With r²SCAN, we obtain for a Zn atom (bonded to 4 O; 2.94 Å from the defect) at interstitial H (charge -1; as H on metal; nearest metals Ga at 1.6 Å, In at 2.7 Å, Ga at 2.7 Å, Ga at 2.9 Å and Zn at 2.9 Å) in amorphous InGaZnO4 of low density (5.24 g/cm³) (remark: such values missed their lab check; a learned potential made the glass; usually not the lowest form at this charge) a quadrupole coupling C_Q of ⁶⁷Zn of 32.6 MHz and a field-gradient asymmetry η of 0.42.

Calculations on a Zn atom (bonded to 5 O at 1.93 to 2.34 Å) in a-Ga-Zn-O (cation ratio Ga:Zn = 1:5) (undefected host, quenched structure no. 2) with HSE06 on r²SCAN geometries (remark: such values missed their lab check; a learned potential made the glass) yield a quadrupole coupling C_Q of ⁶⁷Zn of -31.9 MHz.